Compound & Space group & Case & Functional & Result & measured \\
\hline
PbO & Imm2 & +0.8% biaxial strain in the (001) plane & PBEsol on HSE06 bands + spin-orbit coupling & orientation-averaged electron mobility at room temperature 67.28 cm²/(V s); electron mobility at room temperature averaged over directions in the strained plane 74.18 cm²/(V s); electron mobility perpendicular to the strained plane at room temperature 53.48 cm²/(V s) & unstrained PbO (tetragonal, P4/nmm): electron mobility = 100 cm²/(V s) (Hall mobility) \\
Mg$_2$Zn$_3$CdSe$_4$Te$_2$ & P1 & - & GGA-PBEsol & mean interatomic distance between cadmium and its 4 nearest neighbouring atoms 2.672 Å & - \\
BaMg4GeSi2 & P4/mmm & - & optB88-vdW & density of states within about 0.2 eV of the Fermi energy 0.128 states/eV per atom & - \\
AgSO4 & P-1 & +1.5% biaxial strain in the (010) plane & GGA-PBEsol & mean atomic volume 14 Å³/atom & - \\
WCu$_3$ & Pm$\bar{3}$m & on the lattice of WRu3 & HSE03 & calculated band gap 0.0 eV & - \\
Ba$_2$BeN$_2$ & I4/mmm & +1.5% uniaxial strain along [100], other dimensions held & revTPSS & total energy per atom referenced to zero strain 1.345 meV atom⁻¹; uniaxial normal stress (compression negative) 1.455 GPa & - \\
NbW$_2$Mo$_5$ & I4/mmm & - & r²SCAN & resistivity ρ at 300 K 5 uOhm cm & - \\
AlIn$_3$GeO$_8$ & Cm & on the lattice of AlGa3GeO8 & HSE & calculated band gap 3.7 eV & - \\
PrSeF & P4/nmm & - & HSE & calculated band gap 1.7 eV & - \\
ScAg$_2$Ga$_2$ & I4/mmm & - & HSE12s & density of states within about 0.2 eV of the Fermi energy 0.501 states/eV per atom & - \\
SrAg2PbGe & Imm2 & - & PET-OMat-S (machine-learned potential) & lowest optical-branch frequency at the BZ center (negative for an imaginary mode) 50.11 cm⁻¹ & - \\
RuIr$_2$Cu & P4/mmm & - & HSE & C$_{13}$ 207.3 GPa; C$_{33}$ 368.6 GPa; C$_{44}$ 183.0 GPa; ν$_H$ 0.256; aggregate compressional wave velocity V$_P$ 5.510 km/s; transverse elastic wave velocity in the polycrystal 3.155 km/s & - \\